Computed values

Q: What does r2SCAN+rVV10 give for a free-standing (100) film of 4 cation layers cut from polar orthorhombic (Pca21) HfO2 (polar axis c, bare) (remark: not checked against measurements; the k-mesh can miss a band edge)?
A: The ionisation energy (mean of both faces) is 7.65 eV, the electron affinity (mean of both faces) is 3.31 eV and the theoretical band gap (counting any surface states) is 4.3 eV.

Task: estimate the one-shot HSE06 on r2SCAN+rVV10 orbitals and geometries result for a substrate-free GeO2 film (tetragonal rutile, P42/mnm) with (001) orientation and 3 layers of cations (bare slab, symmetry preserved) (remark: not checked against measurements; keeps its phase only while its symmetry is held; the k-mesh can miss a band edge).
Answer: ionisation energy (mean of both faces) 8.12 eV, electron affinity (mean of both faces) 5.75 eV and theoretical band gap (counting any surface states) 2.4 eV